compound, symmetry, theory, result
C₈H₁₂N₂O₆, P2₁/c, r2SCAN+rVV10, average Bader charge of C 0.73 e; average Bader charge of H 0.35 e; average Bader charge of O -1.25 e; average Bader charge of N -1.29 e
Ba2AgTl3, Cm, r²SCAN, average Bader charge of Ba 1.23 e; average Bader charge of Ag -0.59 e; average Bader charge of Tl -0.62 e
UY₄As₅, I4/m, r²SCAN, average Bader charge of Y 1.81 e; average Bader charge of U 1.70 e; average Bader charge of As -1.79 e
Ga₄AgPd₃Sr₂, P-4m2, r²SCAN, average Bader charge of Sr 1.42 e; average Bader charge of Pd -0.96 e; average Bader charge of Ag -0.51 e; average Bader charge of Ga 0.14 e
VInZn₂O₆, C2/c, r²SCAN, average Bader charge of Zn 1.37 e; average Bader charge of In 1.98 e; average Bader charge of V 2.25 e; average Bader charge of O -1.16 e
Tb6IrI10, P-1, r2SCAN+rVV10, average Bader charge of Tb 1.66 e; average Bader charge of Ir -2.99 e; average Bader charge of I -0.69 e
La2IrGa12, P4/nbm, r²SCAN, average Bader charge of La 1.43 e; average Bader charge of Ir -1.45 e; average Bader charge of Ga -0.12 e
Hf₂CaN₃, Immm, r²SCAN, average Bader charge of Ca 1.44 e; average Bader charge of Hf 2.13 e; average Bader charge of N -1.90 e
Y₂La₂Ca, P4/mbm, r²SCAN, average Bader charge of Ca 1.20 e; average Bader charge of La -0.22 e; average Bader charge of Y -0.37 e
In₃ZnCa₂, Cm, r²SCAN, average Bader charge of Ca 1.36 e; average Bader charge of Zn -0.51 e; average Bader charge of In -0.73 e
Ir₅CaP₂, Immm, r²SCAN, average Bader charge of Ca 1.44 e; average Bader charge of Ir -0.34 e; average Bader charge of P 0.13 e
Ba3ThZr2O9, P-3m1, r²SCAN, average Bader charge of Ba 1.59 e; average Bader charge of Th 2.67 e; average Bader charge of Zr 2.65 e; average Bader charge of O -1.41 e
InCuZrHf, P4mm, r²SCAN, average Bader charge of Hf 1.02 e; average Bader charge of Zr 1.02 e; average Bader charge of Cu -1.19 e; average Bader charge of In -0.85 e
Co₁₆VY₂, R3m, r²SCAN, average Bader charge of Y 1.68 e; average Bader charge of V 1.01 e; average Bader charge of Co -0.27 e
trirutile nickel tantalate, -, r2SCAN+U, average Bader charge of Ni 1.40 e; average Bader charge of Ta 3.06 e; average Bader charge of O -1.25 e
ZnCu₃Sr, Imma, r²SCAN, average Bader charge of Sr 1.38 e; average Bader charge of Cu -0.40 e; average Bader charge of Zn -0.18 e
Y5Sb3F, P63/mcm, r²SCAN, average Bader charge of Y 1.42 e; average Bader charge of Sb -2.06 e; average Bader charge of F -0.91 e
AlGa₂, P4/mmm, r²SCAN, average Bader charge of Ga -0.42 e; average Bader charge of Al 0.85 e
Pd5Pt6Cu, Immm, r²SCAN, average Bader charge of Pd 0.12 e; average Bader charge of Pt -0.17 e; average Bader charge of Cu 0.44 e
Ba4InSn3, Pmm2, r²SCAN, average Bader charge of Ba 1.19 e; average Bader charge of In -1.02 e; average Bader charge of Sn -1.25 e
Co₂CaGeC, Cmcm, r²SCAN, average Bader charge of Ca 1.41 e; average Bader charge of Co -0.01 e; average Bader charge of Ge -0.37 e; average Bader charge of C -1.01 e
CaNb2N4, Cmcm, r²SCAN, average Bader charge of Ca 1.49 e; average Bader charge of Nb 2.44 e; average Bader charge of N -1.59 e
β-MnTe₂O₅, -, r2SCAN+U, average Bader charge of Mn 1.60 e; average Bader charge of Te 2.37 e; average Bader charge of O -1.27 e
CaSrCl₂F₂, P4/nmm, r²SCAN, average Bader charge of Sr 1.67 e; average Bader charge of Ca 1.68 e; average Bader charge of Cl -0.82 e; average Bader charge of F -0.86 e